formula & system & functional & remark & stable charge state q for any E$_F$ in the a-InGaZnO$_4$ gap [e] \\
\hline
silicon on the aluminum site near the interface of a-Al$_2$O$_3$ on a-InGaZnO$_4$ & at a depth of 0.9 Å in amorphous Al$_2$O$_3$ from interface 1, 4-fold coordinated by O & TASK & one site in one model; shallow levels aren't counted & 1 \\
substitutional Sn on the Ga site near the a-SiO$_2$/a-InGaZnO$_4$ interface, model 2 & at a depth of 3.9 Å in amorphous InGaZnO$_4$ from interface 1, 4-fold coordinated by O & TASK & one site in one model; shallow levels aren't counted & 1 \\